Computed values

According to r2SCAN meta-GGA, In2La2Rh15 in R-3m has a V/N of 16.6 Å3/atom.